Simulation summary

amorphous 2:1:3 indium-gallium-zinc oxide, 11 O atoms (those within 4 Å of the defect) at an O vacancy (charge 0; the missing O was bonded to 1 Ga and 2 Zn; nearest metals Ga at 1.4 Å, Zn at 1.5 Å, Zn at 2.1 Å, Zn at 3.1 Å and In at 3.5 Å)
functional: DFT-r2SCAN
remark: not checked against measurements; a learned potential made the glass
mean initial-state O 1s core-level shift (CLS) in binding energy vs. the same atoms without the defect: 0.05 eV

amorphous Ga-Zn oxide (Ga:Zn = 5:1), 22 O atoms (those within 4 Å of the defect) at an O vacancy holding two H (charge 0; as two H on metals; the missing O was bonded to 3 Ga; nearest metals Ga at 1.7 Å, Ga at 1.9 Å, Ga at 2.1 Å, Zn at 2.9 Å and Ga at 3.0 Å)
functional: DFT-r2SCAN
remark: not checked against measurements; a learned potential made the glass
mean initial-state O 1s core-level shift (CLS) in binding energy vs. the same atoms without the defect: -0.07 eV